DFT results

- La2PtGa (space group P21/m, No. 11): DFT-r2SCAN density of states within about 0.2 eV of the Fermi level 0.819 states/eV per atom